Computed values

crystal	symmetry	case	method	remark	result
(110) Al₂Ni₂PtRu surface	P4mm, No. 99	5.9 Å film	DFT (LDA)	-	work function 4.98 eV
SnBiSbTe4	-	neutral Sn-on-Sb antisite in a sheet, 28-atom cell	DFT-HSE06	doubtful: the k-mesh, or the interpolation on it, may be too coarse	calculated gap between filled and empty levels 0.042 eV
Al₂GaAsSb₂	I4̄m2, No. 119	-	PET-OMAD-S+D3(BJ) (machine-learned potential)	-	elastic constant C44 40.14 GPa; Poisson's ratio (Hill average) 0.283; Vickers hardness (empirical estimate) 4.556 GPa; longitudinal speed of sound in a polycrystal 4.594 km/s; transverse speed of sound in a polycrystal 2.526 km/s; elastic Debye temperature 283.4 K
L-Ta₃LiO₈	-	-	DFT-PBEsol	-	elastic Debye temperature 418.0 K
AsO₂	-	Br-for-O substitution (Br_O) (site 1 of 3) in a sheet, 1 in 16	DFT-PBEsol	-	substitution energy 1.00 eV
Co₃RbO₆	-	slab cut parallel to the (010) plane, about 13 Å thick (on the ordered crystal's own axes)	DFT (LDA)	-	work function 5.69 eV
AuNb₃	Pm3̄n, No. 223	As-for-Nb substitution (As_Nb), 1 in 24	PET-MAD-S 1.6 (machine-learned potential)	-	substitution energy -0.52 eV
MnRbSe₂	I4̄m2, No. 119	-	DFT-HSE06	-	magnetic moment 1.00 μB per atom
HgGa2Se2	C2/m	-	DFT-PBEsol	-	shear modulus (Hill average) 11.08 GPa; Young's modulus (Hill average) 28.29 GPa; Poisson's ratio (Hill average) 0.276; longitudinal speed of sound in a polycrystal 2.388 km/s; transverse speed of sound in a polycrystal 1.327 km/s; elastic Debye temperature 148.0 K
In₈N₃As₅	I4̄m2, No. 119	Sb-for-As substitution (Sb_As) (site 2 of 2), 1 in 10	r2SCAN+SOC	doubtful: it includes the strain energy of another functional's geometry	substitution energy 0.98 eV
Y₂CI₂	R3̄m, No. 166	neutral C antisite on the I site (C_I), 35-atom cell	r2SCAN+D3(BJ)	-	mean outward shift of the defect site's first shell of neighbours 0.107 Å; largest shift of a host atom 0.613 Å
Sc2CoAl4Ge2	I4/mmm	-	vdW-DF3-opt1	-	density of states within about 0.4 eV of the Fermi level 0.312 states/eV per atom
ZrSbSe	C2/m, No. 12	Mo-for-Sb substitution (Mo_Sb), 1 in 10	DFT-r2SCAN	-	density of states within about 0.4 eV of the Fermi level 0.296 states/eV per atom
MgCd2Hg2Te5	Cm	Ga substituting for Hg (site 1 of 2), 1 in 6	DFT-PBEsol	doubtful	substitution energy 0.19 eV
Tl₂PdF₅	P4/mmm, No. 123	neutral F vacancy (V_F) (1-fold site), 32-atom cell	SCAN+rVV10	-	density of states within about 0.4 eV of the Fermi level 0.160 states/eV per atom
Hf5In3	P4/mmm	(110) surface, 4.3 Å film	DFT-HSE06	doubtful: it includes the strain energy of another functional's geometry	surface energy 1.61 J/m²